Computed values

formula; functional; remark; Pt-C distance in the transition state (breaking bond) [Å]; C-O distance in the transition state (forming bond) [Å]; magnitude of the transition state's imaginary frequency (rigid slab) [cm-1]; net Bader charge on the adsorbate in the transition state [e]; zero-point correction to the forward barrier [eV]
reaction Pt(Cp)* + O* → Pt* + cyclo[CH(O)CHCHCHCH]* on Pt(111); rev-vdW-DF2; "the saddle is only one stage's, and another may be higher; a much lower path may exist; DFT didn't follow the whole path"; 2.13; 2.05; 239; -0.36; -0.04